Computed values

When the point defect Au_Si in wurtz-stannite CdCu2SiS4 (sublattice concentration 1/4) is calculated with DFT-r2SCAN, the length of lattice vector a is 7.595 Å, the cell parameter along the b axis is 6.490 Å, the cell parameter along the c axis is 6.324 Å, the average distance from the dopant site to its 4 nearest neighbors is 2.410 Å and the relative change in mean atomic volume is 1.941 %.